First-principles data

* MnPt3O6 [Cmmm]: DFT-PBEsol (remark: not the ground state) net magnetic moment 0.48 μB per atom